| Formula | Symmetry | Theory | Formation energy per atom [eV per atom] |
|---|---|---|---|
| TiMoN2 | P-3m1 | DFT (PBEsol) | -1.20 |
| CdMnSeTe | Cm | DFT (PBEsol) | -0.24 |